Calculated properties

Bi4Sb4Te5Se7 (space group P2/m)
functional: PBEsol+D3
remark: doubtful: it includes the strain energy of another functional's geometry
energy of mixing from BiSbTe3 and BiSbSe3 in the C2/m structure: -3.901 meV/atom